First-principles data

An isolated O solute atom in rock-salt TiN was studied in r2SCAN, where its heat of solution of O on N's site equals -4.61 eV, its heat of solution of O on N's site at saturation equals 0.03 eV and its change of volume by one atom of O on N's site equals 1.0 Å³.